1. hydroxylated m-HfO2(-111) slab with 2.3 singly coordinated and 2.3 bridge-bonded OH groups per nm² of surface, Hf atom (in C13H17Hf; bonded to 11 C, and to O of the surface) of the adsorbed product of the step O-H* + Hf(MeCp)2Me(OMe) → O-Hf(MeCp)2Me* + MeOH, surface coverage 0.76 nm⁻²: HSE06 ΔSCF on r2SCAN+rVV10 geometries (remark: not checked against measurements; the product may have lower forms; less sure for a transition metal in a compound) core-level Hf 4f7/2 binding-energy shift (relative to Hf bonded to O and 11 C in gaseous Hf(MeCp)2Me(OMe)) -0.24 eV